Simulation summary

| compound | case | method | remark | Arrhenius E<sub>a</sub> for molecular desorption at 250 °C [eV] | log10 of the rate constant for non-dissociative desorption in s⁻¹ at 150 °C | log10 of the rate constant for non-dissociative desorption in s⁻¹ at 250 °C | log10 of the rate constant for non-dissociative desorption in s⁻¹ at 350 °C | log10 of the rate constant for non-dissociative desorption in s⁻¹ at 450 °C |
|---|---|---|---|---|---|---|---|---|
| amorphous TiO<sub>2</sub> film surface with an areal OH density of 4.1/nm² | (benzene)(1,3-cyclohexadiene)ruthenium adsorbed, 1.46 nm² cell | transition-state theory on HSE06-D3(BJ)//r2SCAN+rVV10 | not checked against measurements; one patch of a glass that a learned potential made | 1.18 | 3.7 | 6.4 | 8.3 | 9.5 |